According to DFT (r2SCAN), La₂CoPN [P2₁/m] has a DOS at EF of 0.37 per eV per atom.
According to DFT (r2SCAN), La₂Fe₅Co₁₂ [R3̄m] has a DOS at EF of 0.81 per eV per atom.